Computed values

Crystal; Case; Theory; Remark; Segregation energy E_seg relative to the slab center (negative = favorable) [eV per N]
unsupported (001) nanosheet comprising 6 cationic layers of m-HfO₂ (P21/c); 2×1 cell, bare, doped with 2 N for O and 1 O vacancy per 53 Å² cell, dopants in the outermost cation layer; LDA on r2SCAN+rVV10 geometries; the same calculation in r2SCAN+rVV10 missed its lab check; -0.905